[ωB97M-V//r2SCAN+rVV10] chlorinated m-HfO2(-111) with Cl coverages of 2.3 nm⁻² terminal and 6.9 nm⁻² bridging, etch step *HfCl3 + HCl(g) → *HfCl3-Cl + H (on 1 O) (HCl splitting its H-Cl bond), 1.31 nm² supercell (remark: not checked against measurements; includes the strain of a crowded layer): intrinsic barrier from the adsorbed state = 1.61 eV, transition-state energy relative to the separated reactants = 1.34 eV, reverse activation energy = 0.33 eV, overall barrier (largest rise from any state to a later one) = 1.61 eV
[RPBE//rev-vdW-DF2] Al–Cl bond cleavage (Al(CH3CH(CH2)CH3)2Cl* → Al(CH3CH(CH2)CH3)2* + Cl*) on the Al/Sc termination of Al3Sc(111) (remark: no saddle, as the path falls straight to the products): top of the proposed energy profile, referenced to the adsorbed reactant = 0.23 eV, maximum energy along the proposed reaction path, relative to the gas-phase reactant = -0.06 eV
[r2SCAN on r2SCAN+rVV10 geometries] pristine Mo(110), reacted SOCl2 (split into S (on Mo), O (on Mo) and 2 × Cl (on Mo)), adsorbed at an areal density of 0.89/nm² (remark: other products may be lower): Φ (with adsorbate) = 4.63 eV
[HSE06 + one-dimensional multiphonon theory] InGaZnO4 (indium gallium zinc oxide) (P2/m), sulfur-on-oxygen substitution, ordered-cation cell, O site, neighbours 1 Ga + 3 In, d_avg = 2.15 Å, M = 0 μB (q = +6), M = 1 μB (q = +5), metastable at q = +6 (remark: it has rearranged away from the named sites; the same atoms are lower as another defect; one charge is never the lowest (negative U); an unsure charge correction; the carrier changes its orbital on the way; from an extrapolated curve; near or past the s-wave limit, so it only shows fast capture; such values missed their lab check badly, and real capture can be far faster): direct multiphonon-emission cross section for conduction-band electron capture at 300 K, q = +6 = 1.1e-12 cm², direct multiphonon-emission cross section for conduction-band electron capture at 150 K, q = +6 = 2.6e-12 cm², direct multiphonon-emission cross section for conduction-band electron capture at 450 K, q = +6 = 6.4e-13 cm², nonradiative electron capture coefficient at 300 K, direct multiphonon emission, for a center initially in charge state +6 = 2.6e-05 cm³/s, thermal activation energy of σn near 300 K, electron capture at q = +6 = -0.03 eV
[r2SCAN+rVV10//rev-vdW-DF2] the reaction Mo((CH3)3CN)2(HN(CH3)2)(NH2)* → Mo((CH3)3CN)2(NH2)* + HN(CH3)2* on Mo/N-terminated β-Mo2N(001) (remark: the same calculation in rev-vdW-DF2 missed its lab check; the program warned about an electronic state; the barrier may be too low, as DFT didn't follow the whole path): activation energy (Ea) relative to the adsorbed reactant state = 0.26 eV
[r2SCAN] m-zirconium(IV) oxide, aluminum-on-zirconium substitution next to the hydrogen interstitial, charge state 0: ⟨q_Bader⟩ over 2 Zr atoms at 3.8 Å from the defect centre = 2.66 e
[PBE0-D3(BJ)/SMD//B3LYP-D4 with 12 explicit outer waters] aqueous half-reaction [SeO3(OH)]⁻ + 2 H⁺ + 2 e⁻ ⇌ [SeO2(OH)]⁻ + H2O (remark: the method's mean absolute error on like measurements is 0.19 V): standard-state reduction potential referenced to SHE = 0.87 V
[r2SCAN + Boltzmann transport with a constant mean free path] ScAu2In (Fm-3m), r²SCAN geometry (remark: this method missed its lab check; the mean Hall coefficient's sign depends on the scattering that is assumed; the bands' parts of the mean Hall coefficient nearly cancel, so unequal scattering could change even its sign): weak-field ordinary Hall coefficient at 295 K = 1.08 ×10⁻¹⁰ m³/C
[r2SCAN-D4/SMD//B3LYP-D4] rupture of the Si–N bond of Si(NHSiH3)2(OH)-NHSiH3 (a molecular model of silicon nitride) by the OH⁻ anion together with the N(CH3)4⁺ cation in water, 3 extra explicit H2O, [preassociated etchant] = 1 M, associative mechanism (remark: this method missed its lab check; in ωB97M-V/SMD it lies below a neighboring minimum, so is no barrier from that side): Gibbs energy ΔG of the Si–N bond-breaking transition state TS3 at 25 °C referenced to infinitely separated reactants = 37.9 kJ mol⁻¹
[r2SCAN+rVV10] 5-layer stack of MoS2 in AbA CaC BcB AbA BaB stacking, stacking listed bottom to top, anions in uppercase (remark: not checked against measurements): per-interface interlayer cohesive energy = 22.19 meV/Å², electrostatic potential offset between vacuum plateaus (top minus bottom) = 168.0 mV, P_2D (out of plane, positive upward) = 1.488 pC/m
[scalar-relativistic r2SCAN] an isolated pair of neutral Tc and Ru atoms, lowest electronic state found, the interaction energy over the bare nuclei's repulsion (remark: not checked against measurements): screening function φ(0.3 Å) = 0.123, screening function φ(0.35 Å) = 0.0980, screening function φ(0.4 Å) = 0.0780, screening function φ(0.45 Å) = 0.0618, screening function φ(0.5 Å) = 0.0500, screening function φ(0.6 Å) = 0.0341
[optB88-vdW//PBE0-D3(BJ)] gas-phase reaction (CH3)3CNH2 → CH3C(CH2)CH3 + NH3 (remark: the same calculation in ωB97M-V missed its lab check on main-group barriers): Eyring activation enthalpy at 298 K (single step) = 267.4 kJ mol⁻¹
[r2SCAN+rVV10//rev-vdW-DF2] SiCH3/t-WSi2(112) (Si-terminated) (remark: the same calculation in rev-vdW-DF2 missed its lab check): formation energy referenced to gas-phase CH4, SiH4 and H2 = -0.19 eV
[r2SCAN-D4//PBE0-D3(BJ)] gas-phase reaction YCp2(OtBu) → YCp2 + OtBu (remark: not checked against measurements): DH_298 (bond dissociation enthalpy) = 469.4 kJ mol⁻¹
[PBEsol] interstitial H in a stack of monoclinic HfO2(010) between TiN(001) electrodes, 3.1 Å inside the electrode from interface 1, 9.4×10¹³ per cm² (remark: one site in one model; only its sign was checked against measurements): change in the barrier to electrons at the gate electrode (positive when the effective work function goes up) = 0.02 eV
[RPBE+D4] S substituting for Si at the coincidence interface of C54 TiSi2(001) with two sheets of graphene, one solute atom per 0.59 nm², matched at 1:4 surface cells, rotated by 0.1°, graphene strained by -2.8% and -3.4%, with a the shortest axis and c the longest (remark: the same calculation in r2SCAN missed its lab check; an idealized interface, with no sites tried inside the graphene): Rice-Wang change in work of separation per solute atom, solute on the TiSi2 fracture surface (negative if embrittling) = -0.10 eV